Calculated properties

Calculations on B3Na3O9Sm2 (Cm, No. 8) with r²SCAN, of the electrons alone, at long wavelengths yield a refractive index n of 1.734 and a birefringence magnitude of 0.036. With r²SCAN, of the electrons alone, at long wavelengths, we obtain for La4O4Se3 (Amm2) a refractive index n of 2.672 and a birefringence magnitude of 1.094. Calculations on O8SiZr3 (I-42m, No. 121) with r²SCAN, of the electrons alone, at long wavelengths yield a refractive index n of 2.150 and a birefringence magnitude of 0.069. Calculations on CsS2Sb (C2/c, No. 15) with r²SCAN, of the electrons alone yield a refractive index n of 2.082. With r²SCAN, of the electrons alone, at long wavelengths, we obtain for O3YbZr (R3c, No. 161) a refractive index n of 2.952 and a birefringence magnitude of 0.179. Calculations on O8Pb2Si3 (I-43m, No. 217) with r²SCAN, of the electrons alone, at long wavelengths yield a refractive index n of 1.805 and a birefringence magnitude of 0.000. Calculations on PdSSi (Pca21, No. 29) with r²SCAN, of the electrons alone, at long wavelengths yield a refractive index n of 4.173 and a birefringence magnitude of 0.203. Calculations on GaInSe4Zn (I-4, No. 82) with r²SCAN, of the electrons alone, at long wavelengths yield a refractive index n of 2.610 and a birefringence magnitude of 0.033.